Calculated properties

According to HSE06 ΔSCF, an O atom (bonded to 1 Ga at 1.81 Å, 1 In at 2.06 Å and 1 Zn at 2.08 Å; 4.4 Å from the defect's centre; 4.9 Å into the amorphous InGaZnO4 from the interface) at a Ga vacancy with added 2 H (charge +1; 2.0 Å into the amorphous InGaZnO4 from the interface) in a stack of a-Al2O3/a-InGaZnO4 stack (remark: atoms' shifts narrowly missed their lab check; one small model of the interface; includes a wider rearrangement of the stack) has a ΔBE(O 1s) vs. the interior mean of defect-free amorphous InGaZnO4 of -0.25 eV.
According to LAK on r²SCAN geometries, a Zn atom (bonded to 4 O; 3.38 Å from the defect) at an O vacancy (charge +2; the missing O was bonded to 2 Ga and 1 Zn; nearest metals Ga at 2.1 Å, Zn at 2.6 Å, Zn at 3.0 Å, Ga at 3.3 Å and Zn at 3.4 Å) in amorphous Ga-Zn mixed oxide with a molar Ga-to-Zn ratio of 1:5 (remark: such values missed their lab check; a learned potential made the glass) has a nuclear quadrupole coupling constant C_Q of ⁶⁷Zn of 23.3 MHz.
According to HSE06 ΔSCF on r²SCAN+rVV10 geometries, a surface Zn atom (bonded to 4 O; 1.3 Å below the adsorbate-free surface's top heavy atom; one of 2 alike) beside intact adsorbed H2O2 on (0001) face of wurtzite-structure ZnO after hydroxylation, carrying 5.6 OH bridges per nm² (coverage 0.92 per nm²) (remark: the slab has an unscreened polarization field; the slab's own field lowers the top's lines by roughly 0.2 eV against the substrate's; its calibration, in a metal, may not carry over; at best metastable, as a reacted form is lower; a bond of the surface opens) has a Zn 2p3/2 binding energy (referenced to the vacuum level of the adsorbate-free surface, calibrated to one measured line) of 1024.76 eV.
At the r²SCAN on r²SCAN+rVV10 geometries level, a surface O atom (bonded to Si, and to Sb of the adsorbate; 0.3 Å below the adsorbate-free surface's top heavy atom) beside the adsorbed product of the step O-Sb(NMe2)2* + H → O-Sb(NMe2)* + HNMe2 (earlier: Sb(NMe2)3 binds at O-H and loses NMe2 as HNMe2) on α-cristobalite SiO2(101) with 4.9 single silanols per nm² (coverage 0.61 per nm²) (remark: the product may have lower forms; less sure, as electrons probably drifted into a level that the hole pulls down) shows a Bader atomic charge q(O) in the core-hole final state, hole charge counted of -0.87 e.
At the rev-vdW-DF2 level, solid C15H30N3S6Sb (SMILES CCN(CC)C(=S)[S][Sb]([S]C(=S)N(CC)CC)[S]C(=S)N(CC)CC) (molecular crystal, space group P21/c, 4 formula units per primitive cell, an ordered model of a disordered crystal) (remark: this method missed its lab check on differences between like compounds; this functional's sublimation energies depend on the pseudopotentials) shows a sublimation enthalpy ΔH_sub at 298 K of 203.5 kJ/mol.
According to rev-vdW-DF2 on r²SCAN+rVV10 geometries, the reaction Zn-O + H2 → Zn-H + H-O of one molecule with one Zn-O bond in vitreous InGaZnO4 (at the bond with the lowest transition state found) (remark: barely checked against measurements; a learned potential made the glass; probably about 0.2 eV too low, to judge by coupled cluster on molecules; the search is unsure in glasses with a metal; reducing the cations instead may be far more favourable) has a ΔE‡ relative to the molecule's lowest minimum beside the bond of 0.81 eV.
According to PBEsol on HSE06 geometries, Se on O's site in monoclinic HfO2 in P21/c (charge -1, spin 1/2, on the O site with 3 Hf at a mean 2.08 Å, about C1 symmetry, nucleus: Se with 4 Hf at 2.45 to 2.96 Å and 3 O at 2.66 to 2.78 Å, part of the defect, 2.47 Å from the atom with the most spin) has an integrated spin magnetization in the atom's Voronoi volume of 0.012 electrons.
At the DFT (r2SCAN) level, an O atom (bonded to 4 In; 3.05 Å from the defect) at interstitial H (charge -1; as H on metal; nearest metals In at 1.7 Å, In at 3.1 Å, In at 3.1 Å, In at 3.2 Å and In at 3.5 Å) in amorphous-phase In2O3 (remark: such values missed their lab check; a learned potential made the glass; usually not the lowest form at this charge; includes a lasting rearrangement of the glass) shows a ¹⁷O quadrupole coupling constant (C_Q) of 2.44 MHz and an asymmetry parameter η of the electric field gradient tensor of 0.56.